compound  symmetry  method  remark  result
KTiF₂Cl₂  #123  MACE-MPA-0 (machine-learned potential)  -  frequency of the lowest Γ-point optical mode (negative values denote imaginary frequencies) 57.14 cm^-1
ScPd₆Ge₂  #189  DFT (PBEsol)  -  frequency of the lowest Γ-point optical mode (negative values denote imaginary frequencies) 49.95 cm^-1
MgHf₅  #189  MACE-MPA-0 (machine-learned potential)  -  frequency of the lowest Γ-point optical mode (negative values denote imaginary frequencies) 64.02 cm^-1
RbH₂I  #59  r2SCAN+D3(BJ)  doubtful: it relaxed to a cell whose proportions differ from the given one's by over 8%  frequency of the lowest Γ-point optical mode (negative values denote imaginary frequencies) -202.4 cm^-1
Lu₅TiZn₆  #71  MACE-MPA-0 (machine-learned potential)  -  frequency of the lowest Γ-point optical mode (negative values denote imaginary frequencies) 39.18 cm^-1
MgCd₂SSe₂  #44  DFT (PBEsol)  -  frequency of the lowest Γ-point optical mode (negative values denote imaginary frequencies) 41.50 cm^-1
SnSi₈C  #160  DFT (PBEsol)  -  frequency of the lowest Γ-point optical mode (negative values denote imaginary frequencies) 52.31 cm^-1
ε-FeSi  P213  r2SCAN meta-GGA  -  frequency of the lowest Γ-point optical mode (negative values denote imaginary frequencies) 231.9 cm^-1
Ti₂SiGeO₈  #119  DFT (PBEsol)  -  frequency of the lowest Γ-point optical mode (negative values denote imaginary frequencies) 120.5 cm^-1; ⟨ε∞⟩ 5.956; threshold energy for strong absorption (10 per micrometer) 3.142 eV; power reflection coefficient at 589 nm 20.82 %; real part of the complex refractive index at 589 nm 2.679; k (589 nm) 0.000
Hf₃Rh  #63  DFT (PBEsol)  -  frequency of the lowest Γ-point optical mode (negative values denote imaginary frequencies) 39.16 cm^-1
MnCu2  Immm  PET-OMat-S (machine-learned potential)  doubtful: it relaxed to a cell whose proportions differ from the given one's by over 8%  frequency of the lowest Γ-point optical mode (negative values denote imaginary frequencies) 186.5 cm^-1
IrNi4  I4/mmm  DFT (PBEsol)  -  frequency of the lowest Γ-point optical mode (negative values denote imaginary frequencies) 109.1 cm^-1
hcp Ni  -  SevenNet-l3i5 (machine-learned potential)  -  frequency of the lowest Γ-point optical mode (negative values denote imaginary frequencies) 141.9 cm^-1
MnGa2Al6  P-62m  HSE06 hybrid DFT  -  frequency of the lowest Γ-point optical mode (negative values denote imaginary frequencies) 84.60 cm^-1
Sc₄CuO₇  #12  DFT (PBEsol)  -  frequency of the lowest Γ-point optical mode (negative values denote imaginary frequencies) -33.54 cm^-1
Cs₂NaVClF₅  #107  PET-OMat-S+D3(BJ) (machine-learned potential)  -  frequency of the lowest Γ-point optical mode (negative values denote imaginary frequencies) 34.78 cm^-1